First-principles data

- Cu2MgSnTe4 (space group I-42m): r²SCAN with the gap of HSE06, with independent particles imaginary part of the film's refractive index at 532 nm 0.77, n (film, λ = 532 nm) 2.74
- β-germanium nitride (space group No. 176): hybrid DFT (HSE06) calculated smallest direct band-gap energy E_g,dir 3.74 eV, calculated density 5.29 g/cm^3, energy relative to competing phases -87 meV atom⁻¹ [observed: Ge3N4 (rhombohedral, R-3): density 5.25 g/cm³ (pycnometry)]